First-principles data

crystal, symmetry, functional, result
RbGdBeS3, No. 63, r2SCAN+rVV10, largest on-site spin moment (sphere-integrated) 6.95 μ_B; total energy of the lowest non-AM ordering minus that of the lowest AM ordering -1.3 meV per magnetic atom
HoAu2, No. 139, r²SCAN, average net Bader charge per Ho atom 1.72 e; average net Bader charge per Au atom -0.86 e
C5H12CuN2O4, No. 2, r2SCAN+rVV10, elastic stiffness constant C24 1.9 GPa; elastic stiffness constant C25 2.9 GPa; elastic stiffness constant C26 -1.6 GPa; elastic stiffness constant C34 1.0 GPa; elastic stiffness constant C35 -2.5 GPa; elastic stiffness constant C36 1.7 GPa
Fe4Al2C, No. 141, r²SCAN, Fe 3d partial density of states at the Fermi level per eV per Fe atom 0.42; Al 3p partial density of states at the Fermi level per eV per Al atom 0.071; C 2p partial density of states at the Fermi level per eV per C atom 0.064
C16H13NO4S, No. 2, r2SCAN+rVV10, formation energy per atom -0.21 eV atom⁻¹
ZnGaAl, I4mm, r²SCAN, imaginary dielectric function ε_2 (interband only) at 3 eV 7.2; imaginary dielectric function ε_2 (interband only) at 5 eV 1.1
SrAuAl, No. 187, r²SCAN, Al NQCC (absolute value) 10.8 MHz; position of the highest-frequency peak in the aluminum NQR spectrum 3.24 MHz
CaPt2In3, No. 224, r²SCAN, mean Ca Bader volume 13.3 Å^3; mean Pt Bader volume 29.1 Å^3; mean In Bader volume 22.6 Å^3